Computed values

When the (1 1 0) facet of FeNiPt₂ (P4/mmm, No. 123) is calculated with DFT (r2SCAN), the specific surface energy is 2.32 J/m2.

When the (01-11) surface of Pt3Ga2Si4 (P-3m1) is calculated with DFT (r2SCAN), the specific surface energy is 1.01 J/m2.

When the (022̄1) facet of Cd₄(BH₄)I₇ (P3m1, No. 156) is calculated with r2SCAN+rVV10 (remark: perhaps lowered by a distortion), the specific surface energy is 0.25 J/m2.

When the (011̄4) facet of Sr₄Be₂Sb₂S₃ (P3̄m1, No. 164) is calculated with r2SCAN+rVV10, the specific surface energy is 0.58 J/m2.

We ran DFT (r2SCAN) on the (1 1 1) facet of Sn₉As₆OS₂ (Cm, No. 8) and found that its specific surface energy is 0.38 J/m2.

We ran DFT (r2SCAN) on the (0 5 1) facet of Ni₃GaGe₄Si (Imm2, No. 44) (no spin) and found that its specific surface energy is 0.97 J/m2.

We ran DFT (r2SCAN) on the (1 0 0) facet of half-Heusler FeTiTe (no spin) and found that its specific surface energy is 1.94 J/m2.

When the (001) surface of Hf2Ta4Rh5Ir2Sb7 (C2) is calculated with DFT (r2SCAN) (remark: may be polar), the specific surface energy is 1.65 J/m2.

We ran DFT (r2SCAN) on the (1 5 1) facet of Pd₅Au₄Sn (Cmmm, No. 65) and found that its specific surface energy is 1.17 J/m2.

We ran r2SCAN+rVV10 on the (0 0 1) facet of CsBaTaO₄ (P4/nmm, No. 129) and found that its specific surface energy is 0.21 J/m2.

We ran DFT (r2SCAN) on the (1 0 0) facet of Zr₂ON₂ (Fddd, No. 70) and found that its specific surface energy is 0.99 J/m2.

When the (010) surface of BeF2 (C2/m) is calculated with r2SCAN+rVV10, the specific surface energy is 0.32 J/m2.

We ran DFT (r2SCAN) on the (0 0 1) facet of Ir₂Ga (P2/m, No. 10) and found that its specific surface energy is 1.79 J/m2.

We ran DFT (r2SCAN) on the (2 1 0) facet of Fe₃Pd (Fm3̄m, No. 225) and found that its specific surface energy is 2.18 J/m2.

When the (101̄2) facet of Ba₃AgRu₂O₉ (P6₃/mmc, No. 194) is calculated with DFT (r2SCAN), the specific surface energy is 0.67 J/m2.

When the (0 0 1) facet of Th₄Ge₃Bi (I4/mmm, No. 139) is calculated with r2SCAN+rVV10, the specific surface energy is 0.99 J/m2.